First-principles data

1. BaCuFeGdO5 in P4mm, No. 99: r2SCAN+U Fe–O nearest-neighbor distance 1.85 Å, Cu–O nearest-neighbor distance 1.95 Å, Gd–O nearest-neighbor distance 2.40 Å, Ba–O nearest-neighbor distance 2.77 Å
2. AsBiCa4N in I4mm, No. 107: r2SCAN+rVV10 Ca–N nearest-neighbor distance 2.35 Å, Ca–As nearest-neighbor distance 3.10 Å, Ca–Bi nearest-neighbor distance 3.14 Å
3. Ga2Sc in P6/mmm, No. 191: r²SCAN Ga–Ga nearest-neighbor distance 2.46 Å, Sc–Ga nearest-neighbor distance 2.97 Å
4. Ni14PtZn in Amm2, No. 38: r²SCAN Ni–Ni nearest-neighbor distance 2.44 Å, Ni–Pt nearest-neighbor distance 2.49 Å, Pt–Zn nearest-neighbor distance 2.50 Å
5. Sr2ZnGa3Ge4 in P-4m2: r²SCAN Ga–Ge nearest-neighbor distance 2.51 Å, Zn–Ge nearest-neighbor distance 2.64 Å, Sr–Zn nearest-neighbor distance 3.39 Å
6. BaHfSSe2 in P4/mmm, No. 123: r2SCAN+rVV10 Hf–S nearest-neighbor distance 2.47 Å, Hf–Se nearest-neighbor distance 2.61 Å, Ba–Se nearest-neighbor distance 3.59 Å
7. SrBi2IrO6 in P21/c: r²SCAN Ir–O nearest-neighbor distance 2.00 Å, Bi–O nearest-neighbor distance 2.24 Å, Sr–O nearest-neighbor distance 2.46 Å
8. Ca2Ir2Pu in Immm, No. 71: r²SCAN Ir–Ir nearest-neighbor distance 2.59 Å, Pu–Ir nearest-neighbor distance 2.68 Å, Ca–Ir nearest-neighbor distance 3.11 Å
9. AgCaSb in P63/mmc, No. 194: r2SCAN+rVV10 Ag–Sb nearest-neighbor distance 2.71 Å, Ca–Sb nearest-neighbor distance 3.36 Å
10. Ag16Ca6P in Im-3m, No. 229: r²SCAN Ag–Ag nearest-neighbor distance 2.79 Å, Ca–P nearest-neighbor distance 2.80 Å
11. La3MgCu3 in Cmcm: r²SCAN Cu–Cu nearest-neighbor distance 2.50 Å, Mg–Cu nearest-neighbor distance 2.93 Å, La–Cu nearest-neighbor distance 2.99 Å
12. BO9WY3 in P63, No. 173: r²SCAN B–O nearest-neighbor distance 1.37 Å, W–O nearest-neighbor distance 1.87 Å, Y–O nearest-neighbor distance 2.24 Å
13. Pt2Sr13 in P-1, No. 2: r²SCAN Sr–Pt nearest-neighbor distance 2.98 Å, Sr–Sr nearest-neighbor distance 4.19 Å
14. Fe2GaO4 in C2/c, No. 15: r2SCAN+U Ga–O nearest-neighbor distance 1.86 Å, Fe–O nearest-neighbor distance 2.03 Å
15. CoHfV in Imma, No. 74: r²SCAN V–V nearest-neighbor distance 2.43 Å, V–Co nearest-neighbor distance 2.49 Å, Hf–Co nearest-neighbor distance 2.88 Å
16. CeLaN2 in R-3m, No. 166: r²SCAN Ce–N nearest-neighbor distance 2.53 Å, La–N nearest-neighbor distance 2.65 Å